{"compound": "tausonite (SrTiO3)", "system": "Mo at the Sr position (Mo_Sr)", "method": "DD-RSH-CAM", "distance between Mo and its nearest neighbor O in the 0 charge state [angstrom]": 1.98, "off-center displacement of Mo (charge state 0) [angstrom]": 1.00}
{"compound": "amorphous SiO2 surface with an OH density of 4.1 nm⁻²", "system": "etch step (*O)Si(OH)3 + H2O(g) → *OH + Si(OH)4(g) (H2O breaking the last Si-O back bond, with a neighbouring group of the surface as the proton's relay; once the site has reacted with 1 H2O), four-coordinate silicon site, initial bond distances to oxygen 1.61, 1.62, 1.63 and 1.64 Å, 1.45 nm² cell", "method": "transition-state theory on ωB97M-V//r2SCAN+rVV10", "remark": "r2SCAN+rVV10 missed its lab check on barriers; a higher saddle may lie on the way; one patch of a glass that a learned potential made; one site of one small amorphous model; the products lie above the transition state; the surface is metastable, as it has a lower form", "log10 of the first-order rate constant in s⁻¹ for reaction of the adsorbed reactant at 25 °C": -11.0, "log10 of the first-order rate constant in s⁻¹ for reaction of the adsorbed reactant at 250 °C": -1.2, "log10 of the first-order rate constant in s⁻¹ for reaction of the adsorbed reactant at 600 °C": 4.0}
{"compound": "IrAl (CsCl prototype), Σ3 (111)[1-10] symmetric tilt GB, F interstitial", "system": "one solute per 0.62 nm² of boundary area", "method": "GGA-PBEsol", "remark": "not checked against measurements", "lowest segregation energy relative to an interstitial site in bulk IrAl (negative = favored) [eV]": -3.47}
{"compound": "diamond cubic Si", "space_group": "Fd-3m, #227", "system": "substitutional Br (Br_Si), charge state +2, 1 unpaired electron, free-carrier scattering neglected, defect concentration 1 × 10²⁰ cm⁻³", "method": "PBEsol (partly with r2SCAN force constants) + T-matrix and Boltzmann transport", "remark": "the same calculation in r2SCAN missed its lab check on dopants that give free carriers; leaves out scattering by the defect's spin or reorientation; from a small supercell, whose images affect the defect strongly", "mean defect-induced phonon scattering rate at 1 THz [ns⁻¹]": 0.75, "mean defect-induced phonon scattering rate at 1.5 THz [ns⁻¹]": 5.8, "mean defect-induced phonon scattering rate at 2 THz [ns⁻¹]": 200, "mean defect-induced phonon scattering rate at 3 THz [ns⁻¹]": 160, "mean defect-induced phonon scattering rate at 4 THz [ns⁻¹]": 150, "mean defect-induced phonon scattering rate at 6 THz [ns⁻¹]": 100}
{"compound": "elementary step SiH2I2* → SiHI2* + H* on the Si termination of TaSi2(10-12) at 7.9 nm⁻² Br precoverage", "system": "surface cell area 1.53 nm²", "method": "r2SCAN+rVV10//rev-vdW-DF2", "remark": "the same calculation in rev-vdW-DF2 missed its lab check on clean surfaces' barriers; the surface itself rearranges; the layer has a lower arrangement that the search missed; the layer rearranges into a higher form than its reference, and a lower one may exist; may include a further rebuilding of the surface; the barrier may be far too high, as the top wasn't joined to the reactant; no saddle, as the path falls straight to the products", "peak energy of the proposed pathway relative to the adsorbed products at infinite separation [eV]": 1.83}
{"compound": "antipolar Pbca phase of Hf0.25Zr0.75O2 with La substituted on 6.25% of the cation sites and 1.56% of the O sites vacant for charge compensation", "system": "σ = 0, single SQS configuration, Zr23Hf7La2O63", "method": "r2SCAN+rVV10", "ECN of La": 6.6, "mean bond distance of La to its bonded neighbours [angstrom]": 2.391, "ECN of Zr": 6.7, "mean bond distance of Zr to its bonded neighbours [angstrom]": 2.149, "ECN of Hf": 6.7, "mean bond distance of Hf to its bonded neighbours [angstrom]": 2.131}
{"compound": "bilayer of H-MoSeTe (Te-Mo-Se from the bottom) on H-MoSeTe (Se-Mo-Te from the bottom) in AbA BaB stacking", "system": "registry given bottom first, anions in caps", "method": "rev-vdW-DF2", "remark": "not checked against measurements", "VBM energy with the top-side vacuum level set to zero [eV]": -5.650, "E_C − E_vac,top [eV]": -4.590}
{"compound": "wurtzite GaN", "space_group": "P63mc", "system": "Mn on Ga's site next to S on N's site, net spin 4 μB at charge +1 and 5 μB at charge 0, in a metastable form at charge +1", "method": "HSE06", "remark": "the carrier changes its orbital on the way; from an extrapolated curve; such barriers missed their lab check, and real ones can be far lower", "classical hole-capture energy barrier from the crossing of the configuration-coordinate curves, initial charge 0 [eV]": 0.10}
{"compound": "baddeleyite (ZrO2)", "system": "Ni at the Zr position (Ni_Zr), charge 0, spin 1, about C1 symmetry, nucleus: Ni with 6 O at 1.86 to 2.18 Å, part of the defect and with the most spin", "method": "PBEsol on HSE06 geometries", "remark": "not checked against measurements; a lower, rearranged state exists; not a gapped ground state in this method", "NQCC of ⁶¹Ni [MHz]": -22.1}
{"compound": "Al(iPr-amd) adsorbed on Al-terminated Ni2Al3(10-11)", "system": "iPr-amd: N,N'-diisopropylacetamidinate", "method": "optB88-vdW//rev-vdW-DF2", "remark": "the same calculation in rev-vdW-DF2 missed its lab check", "formation energy relative to Al(s), CH4(g), NH3(g) and H2(g) [eV]": 4.44}
{"compound": "amorphous In-Ga-Zn oxide (In:Ga:Zn = 1:4:1)", "system": "O atom (bonded to 1 In and 2 Ga; 3.35 Å from the defect) at interstitial H (charge +1; as a hydroxyl; nearest metals Ga at 2.3 Å, In at 2.8 Å, Ga at 3.0 Å, Zn at 3.1 Å and Ga at 3.2 Å)", "method": "LAK on r2SCAN geometries", "remark": "such values missed their lab check; a learned potential made the glass; includes a lasting rearrangement of the glass", "electric quadrupole coupling constant C_Q of the O-17 nucleus [MHz]": 4.92}
{"compound": "indium gallium oxide (amorphous, 3 In per 1 Ga)", "system": "O atom (bonded to 3 In; 3.60 Å from the defect) at interstitial H (charge +1; as a hydroxyl; nearest metals Ga at 2.4 Å, In at 2.6 Å, In at 2.7 Å, In at 2.8 Å and In at 3.1 Å)", "method": "r²SCAN", "remark": "such values missed their lab check; a learned potential made the glass; the sign means little, as η is near 1", "electric quadrupole coupling constant C_Q of the O-17 nucleus [MHz]": -4.78, "electric-field-gradient (EFG) asymmetry η": 0.99}
{"compound": "Si3N4 on (001) silicon", "system": "interstitial H (charge 0; spin moment 1 μB; 0.3 Å into the Si from the interface; nearest its centre are H at 0.0 Å, N at 1.0 Å and Si at 2.3 Å) in a stack", "method": "PBEsol on HSE06 geometries", "remark": "atoms' shifts narrowly missed their lab check; one small model of the interface; the H stays a proton, with its electrons on the stack's own atoms", "initial-state shift in the 2p binding energy of one silicon atom caused by the defect centered 2.9 Å away [eV]": 0.15, "defect-induced Si 2p XPS binding energy shift in the initial-state approximation for an atom located 3.0 Å from the center of the defect, ranked 3rd of the 3 types there in descending order of value [eV]": -0.61, "initial-state Si 2p BE shift due to the defect for the atom with the 2nd highest of 3 distinct values 3.0 Å from its center [eV]": 0.00, "defect-induced Si 2p XPS binding energy shift in the initial-state approximation for the one atom of the highest-valued of 3 types located 3.0 Å from the center of the defect [eV]": 0.08, "initial-state shift in the 1s binding energy of one nitrogen atom caused by the defect centered 3.1 Å away [eV]": -0.07, "initial-state shift in the 2p binding energy of one silicon atom caused by the defect centered 3.2 Å away [eV]": 0.01}
{"compound": "gaseous AlH2(OH2)", "system": "name: aquadihydridoaluminium", "method": "G0W0@ωB97X-D3(BJ)//ωB97X-D3(BJ)", "remark": "not checked against measurements", "binding energy of occupied level 1 counted down from the HOMO, degenerate levels counted once [eV]": 6.9, "binding energy of occupied level 2 counted down from the HOMO, degenerate levels counted once [eV]": 10.4, "binding energy of occupied level 3 counted down from the HOMO, degenerate levels counted once [eV]": 10.7, "binding energy of occupied level 4 counted down from the HOMO, degenerate levels counted once [eV]": 12.3, "binding energy of occupied level 5 counted down from the HOMO, degenerate levels counted once [eV]": 12.8, "binding energy of occupied level 6 counted down from the HOMO, degenerate levels counted once [eV]": 15.6}
{"compound": "initially bare Rh(111), after adsorbing 16.1 Br per nm²", "system": "reaction Br(g) → Br(surface), 0.75 nm² cell", "method": "RPBE//r2SCAN+rVV10", "remark": "r2SCAN+rVV10 missed its lab check; a rebuilt layer, which a real surface needn't reach; r2SCAN+rVV10's magnetism here may be an artefact", "mean differential reaction energy over the range from zero to this coverage [eV]": -1.69}
{"compound": "pristine CoSi2(111) terminated by a complete Si–Co–Si triple layer", "system": "Ga atom (in a molecule with no bond to the surface; bonded to 3 C) of intact adsorbed GaEt3, coverage 0.91 × 10¹⁴ cm⁻²", "method": "r2SCAN ΔSCF on r2SCAN+rVV10 geometries", "remark": "not checked against measurements; at best metastable, as a reacted form is lower", "initial-state part of the Ga 2p3/2 shift (relative to Ga bonded to 3 C in gaseous GaEt3, after adding the adsorbate-free surface's work function) [eV]": 0.10}
{"compound": "gaseous BCl2(NH3)", "system": "name: amminedichloroboron", "method": "r2SCAN-D4//ωB97X-D3(BJ)", "remark": "not checked against measurements; this method's vertical and adiabatic electronic energies are in an impossible order, so at least one is poor", "vertical electron affinity [eV]": 0.20, "adiabatic electron affinity (optimised anion fragmented but still loosely held together) [eV]": 0.25}
{"compound": "bulk Al2O3", "space_group": "R-3c", "system": "etch reaction 1/2 Al2O3(s) + 3 HCl(g) + 2 NMe3(g) → AlCl3(NMe3)2(g) + 1.5 H2O(g)", "method": "r2SCAN+rVV10", "ΔE_rxn per atom removed (overall reaction) [eV]": -1.18}
{"compound": "AlN", "space_group": "P63mc", "system": "Y on Al's site at the threading mixed (a+c) dislocation, Burgers vector 1/3⟨11-23⟩, line along [0001], glide plane (1-100), lowest core structure found, one defect per 10.0 Å of line", "method": "HSE06 on r2SCAN geometries", "remark": "the same calculation in r2SCAN missed its lab check in Si; may not be converged with the cell's size", "defect–dislocation binding energy at E_F = E_V + 1.35 eV, positive for attraction [eV]": 2.61, "defect–dislocation binding energy at E_F = E_V + 4.15 eV, positive for attraction [eV]": 3.00}
{"compound": "N(CH3)2 adsorbed on Si-terminated tetragonal MoSi2(112) precovered with 1.2 N(CH3)2 per nm²", "system": "surface cell area 1.65 nm²", "method": "rev-vdW-DF2", "remark": "this method missed its lab check on clean surfaces; the clean surface's cell may differ in width", "change in E_ads with respect to the pristine surface (positive = less strongly bound) [eV]": 0.03}
{"compound": "RhCl3 adsorbed on (110)-oriented, Al/Rh-terminated RhAl after prior adsorption of 4.9 C2H5 per nm²", "system": "surface cell area 1.01 nm²", "method": "optB88-vdW//rev-vdW-DF2", "remark": "the same calculation in rev-vdW-DF2 missed its lab check on clean surfaces", "adsorption energy E_ads (negative = bound) [eV]": -3.30}
{"compound": "amorphous In-Ga-Zn oxide (In:Ga:Zn = 2:1:1)", "system": "In atom (bonded to 6 O at 2.14 to 2.33 Å), defect-free, quenched sample 8", "method": "r²SCAN", "remark": "such values missed their lab check, which had only other elements; a learned potential made the glass", "nuclear quadrupole interaction constant C_Q(¹¹⁵In) [MHz]": 211, "electric-field-gradient (EFG) asymmetry η": 0.60}
{"compound": "monoclinic HfO2", "space_group": "P21/c, #14", "system": "La–Sc complex (La_Hf–Sc_Hf), charge -1, spin 1/2, about C1 symmetry, nucleus: O with 1 O at 2.11 Å, 3 Hf at 2.16 to 2.18 Å and 1 Sc at 2.63 Å, 2.11 Å from the atom with the most spin", "method": "HSE06", "remark": "this charge is never the stable one", "¹⁷O HFC principal value A_ii (lowest in magnitude) [MHz]": -4.21, "¹⁷O principal hyperfine coupling constant (middle by magnitude) [MHz]": -4.99, "largest-magnitude principal value of the ¹⁷O hyperfine tensor [MHz]": -230, "core contribution to the ¹⁷O Fermi contact term [MHz]": 64.2}
{"compound": "short-circuited metal-insulator-metal stack (metal: Mo(110), insulator: wurtzite Al0.67Sc0.33N(0001))", "system": "8 cation planes thick, ordered alloy with zigzag chains of the rarer cation, bcc Mo strained to fit the film, abrupt single-domain model, with Nb in place of the metal of the electrode's first plane at its top interface, polarized away from the top interface, planes counted from the interface that the polarization points away from", "method": "r2SCAN+rVV10", "remark": "not checked against measurements", "mean QTAIM charge of the cations in cation plane 1 [e]": 2.17, "mean QTAIM charge of the cations in cation plane 2 [e]": 2.22, "mean QTAIM charge of the cations in cation plane 3 [e]": 2.23, "mean QTAIM charge of the cations in cation plane 4 [e]": 2.22, "mean QTAIM charge of the cations in cation plane 5 [e]": 2.22, "mean QTAIM charge of the cations in cation plane 6 [e]": 2.22}